Calculations on one impact of a neutral 25 eV Cl atom on bare monoclinic HfO2(-111) (incident along the normal, aimed at a point 0.1 Å from the highest Hf atom, on a line that passes 1.69 Å from O at the top and 0.10 Å from Hf 0.9 Å below the top, slab at 0 K) with r2SCAN molecular dynamics (remark: not checked against measurements; the total energy wasn't well conserved; one trajectory, not a mean) yield an E_kin(reflected Cl) of 10.21 eV and a percentage of initial kinetic energy retained by the reflected chlorine of 40.8 %.